Calculated properties

Q: What does ωB97M-V/SMD//B3LYP-D4 give for the HF2⁻-induced splitting of the Si–N bond of the water-solvated silicon nitride cluster SiF3-NHSi(NH2)3 (3 further explicit waters, etchant at 1 mol/L, associative path) (remark: this method missed its lab check; the change with temperature is unreliable; another path, with a much lower barrier, may be taken instead; ωB97M-V's Si-N barriers are far below those from measured etch rates)?
A: The Gibbs energy barrier at 80 °C (largest rise from the reactants or any minimum reached first) is 47.6 kJ/mol and the log10 of the Eyring rate per bond in s⁻¹ (80 °C, 1 mol/L of etchant) is 5.8.

Q: What does TASK give for substitutional Ti on an Hf site near the amorphous HfO2/amorphous InGaZn4O7 interface (0.7 Å into the amorphous HfO2 from interface 1, at a site bonded to 5 O) (remark: one site in one model; shallow levels aren't counted)?
A: The stable charge across the gap of amorphous InGaZn4O7 is 0.00 e.